DFT results

Within r²SCAN+rVV10, the reaction La-O + HBr → La-Br + H-O of one molecule with one La-O bond in non-crystalline La2O3 (site: 2.46 Å La–O bond (typical), attacked La CN 7 (O), leaving O with 4 La neighbours at 104°, 106° and 135° to the bond, end point of the reaction) (remark: a learned potential made the glass; other bonds change too; the molecule falls apart with no barrier; the attacked bond doesn't fully break) is found to have a Bader charge on La at the site of attack of 2.09 e, an atoms-in-molecules (AIM) net charge of the leaving oxygen of -1.33 e, a Bader charge on the Br atom of the molecule of -0.73 e and a net Bader charge on the transferring H of 0.55 e. Within r²SCAN+rVV10, the reaction La-O + CH3OH → La-OCH3 + H-O of one molecule with one La-O bond in non-crystalline La2Si2O7 (at one 2.36 Å bond picked for a low transition state, with the attacked La bonded to 6 O, and the leaving O to 1 Si and 2 La at angles of 101° and 165° to the bond, at the transition state) (remark: a learned potential made the glass; other bonds change too) is found to have a Bader charge on La at the site of attack of 2.14 e, an atoms-in-molecules (AIM) net charge of the leaving oxygen of -1.53 e, a Bader charge on the O atom of the molecule of -1.23 e and a net Bader charge on the transferring H of 0.64 e.